Calculated properties

[AM05] ScSbSe₂Te, ultrathin sheet (remark: doubtful): ionization energy = 4.7 eV
[DFT (r2SCAN)] Ga3AlPAs3 (P3m1), (11-20) surface, 9.9 Å film: ionization energy = 5.5 eV
[hybrid DFT (HSE06)] ordered Mg₀.₂Cd₀.₈Se, (010)-oriented film, about 9 Å thick ({110} on the underlying cubic axes): ionization energy = 6.4 eV
[SOGGA] InZnNO (No. 29), (100) face, 8.8 Å film: ionization energy = 5.3 eV
[DFT (PBEsol)] distrontium cerate (Sr₂CeO₄) (No. 55), (010) face, 5.1 Å film: ionization energy = 4.2 eV
[DFT (PBEsol)] strontium calcium mercury arsenide SrCaHgAs₂ (No. 36), (110) face, 12.7 Å film: ionization energy = 3.2 eV
[DFT (PBEsol)] As2O3, Si substituting for As (site 2 of 2) in a sheet, 1 in 8 (remark: doubtful): ionization energy = 4.8 eV
[HISS] PbHg4Se5 (Imm2), (100) surface, 8.8 Å film: ionization energy = 5.7 eV
[HSE06+D3(BJ)] ordered W₀.₄Mo₀.₆S₂ (No. 8), ultrathin sheet, 2 layers: ionization energy = 5.8 eV
[hybrid DFT (HSE06)] antimony thiophosphate (SbPS₄) (No. 20), (110) face, 10.9 Å film (remark: doubtful: the cells may differ in a second way, such as a distortion that only some of them made, so their differences needn't come from the stated change): ionization energy = 6.8 eV
[mBEEF] AlGaNAs (No. 31), (100) face, 6.9 Å film: ionization energy = 5.5 eV
[r2SCAN+D3(BJ)-ATM] ZnAlNO (Pca21), (100) surface, 8.2 Å film: ionization energy = 5.7 eV